Computed values

monoclinic HfPt in P2₁/m, #11 | vdW-DF2 | electronic DOS in a window of about ±0.2 eV centered on the Fermi energy: 0.503 states/eV per atom | Fermi-surface average of vF: 4.099 10⁵ m/s
cubic CaZnAl in F-43m, #216 | DFT-PBEsol | electronic DOS in a window of about ±0.2 eV centered on the Fermi energy: 0.968 states/eV per atom | Fermi-surface average of vF: 3.215 10⁵ m/s | ħω_p (directional average): 3.866 eV | direction-averaged ρλ: 13.65 10⁻¹⁶ Ω m²
orthorhombic WTaAl₂ in Cmmm, #65 | DFT-r2SCAN | electronic DOS in a window of about ±0.2 eV centered on the Fermi energy: 0.564 states/eV per atom | Fermi-surface average of vF: 5.817 10⁵ m/s
orthorhombic NiAu₂Ga in Pmmm, #47 | DFT-PBEsol | electronic DOS in a window of about ±0.2 eV centered on the Fermi energy: 0.587 states/eV per atom | Fermi-surface average of vF: 5.120 10⁵ m/s
tetragonal LaC₂ in I4/mmm, #139, on the lattice of EuC2 | DFT-HSE06 | electronic DOS in a window of about ±0.2 eV centered on the Fermi energy: 0.296 states/eV per atom | Fermi-surface average of vF: 8.523 10⁵ m/s
rhombohedral Ta₄W in R-3m, #166, -3% uniaxial strain along [11-20] | r2SCAN+SOC | electronic DOS in a window of about ±0.2 eV centered on the Fermi energy: 1.032 states/eV per atom | uniaxial stress (+ tensile, − compressive): -5.991 GPa
ZrVAl2 in P4/mmm, on the lattice of TiVAl2 | DFT-r2SCAN | electronic DOS in a window of about ±0.2 eV centered on the Fermi energy: 0.532 states/eV per atom | Fermi-surface average of vF: 4.552 10⁵ m/s | ħω_p (directional average): 5.123 eV | ωp (basal plane): 5.028 eV | intraband plasma frequency ωp (E ∥ c): 5.309 eV | direction-averaged ρλ: 10.76 10⁻¹⁶ Ω m²
TiNb2B4 in Immm | DFT-PBEsol | electronic DOS in a window of about ±0.2 eV centered on the Fermi energy: 0.191 states/eV per atom | G_Hill: 228.3 GPa | isotropic Young's modulus in the Voigt–Reuss–Hill (VRH) scheme: 536.1 GPa | Voigt-Reuss-Hill Poisson ratio ν_VRH: 0.174 | longitudinal wave speed cL in a polycrystal: 9.396 km/s | transverse wave speed cT in a polycrystalline solid: 5.903 km/s
orthorhombic TaGe in Cmcm, #63 | DFT-HSE06 | electronic DOS in a window of about ±0.2 eV centered on the Fermi energy: 0.448 states/eV per atom
Pd3Rh in Pm-3m, on the lattice of Pd3Ag | LDA+SOC | electronic DOS in a window of about ±0.2 eV centered on the Fermi energy: 2.006 states/eV per atom
tetragonal HfNiCuSi₂ in I-4m2, #119 | DFT-PBEsol | electronic DOS in a window of about ±0.2 eV centered on the Fermi energy: 0.265 states/eV per atom | G_Hill: 85.78 GPa | isotropic Young's modulus in the Voigt–Reuss–Hill (VRH) scheme: 221.7 GPa | C11: 256.8 GPa | C12: 122.7 GPa | C13: 140.1 GPa
hexagonal Mo₂Ru₃Ni in P-6m2, #187 | DFT-HSE06 | electronic DOS in a window of about ±0.2 eV centered on the Fermi energy: 0.587 states/eV per atom | spin polarization around the Fermi energy: 1.36 % | G_Hill: 107.8 GPa | isotropic Young's modulus in the Voigt–Reuss–Hill (VRH) scheme: 284.0 GPa | C11: 439.4 GPa | C12: 212.0 GPa